Computed values

| Crystal | Case | Method | Remark | Isotropic hyperfine coupling constant of ¹⁷⁷Hf [MHz] | ¹⁷⁷Hf dipolar HFC A_dip (A∥ = A_iso + 2A_dip) [MHz] |
|---|---|---|---|---|---|
| m-HfO2 | In_{Hf}–Cu_{i} center, charge -1, spin 1/2, about C1 symmetry, nucleus: Hf with 7 O at 2.08 to 2.30 Å and 1 Cu at 2.58 Å, 2.58 Å from the atom with the most spin | HSE06 | hardly checked against measurements for such a metal; this charge is never the stable one; the orbital term is left out, and may be large; the isotropic part lacks core polarization | 32.4 | 8.70 |